Calculated properties

The reaction F* + Hf(MeCp)2Me(OMe) → OMe* + Hf(MeCp)2MeF (Hf(MeCp)2Me(OMe) = methoxo(methyl)bis(methylcyclopentadienyl)hafnium) on amorphous HfO2 with 6.7 F per nm² (1.19 nm² cell, gas at 10 Pa) was studied in transition-state theory on optB88-vdW//r²SCAN+rVV10 (remark: r2SCAN+rVV10 missed its lab check on sticking probabilities; one patch of a glass that a learned potential made; the saddle may be that of another motion; the slab has a lower form), where its Arrhenius activation energy of the reaction from the adsorbed state (250 °C) equals 0.86 eV, its log10 of the rate constant of the reaction from the adsorbed state in s⁻¹ (250 °C) equals 4.0, its log10 of the reverse rate constant in s⁻¹ (250 °C) equals 8.0 and its log10 of the reaction probability per collision (250 °C) equals 0.0.